Computed values

Crystal, System, Functional, Remark, "Solute segregation energy, referenced to a substitutional site in bulk NiAl (negative values favour segregation) [eV]"
Σ5 (210)[001] symmetric tilt coincidence-site-lattice boundary in CsCl-type NiAl with P occupying the Ni site, "substituting for Ni 2.7 Å from the boundary plane, one solute atom per 0.73 nm²", r2SCAN, not checked against measurements, -0.65